DFT results

Fe3Ni2Cu [C2] by HSEsol -> calculated band gap 0.00 eV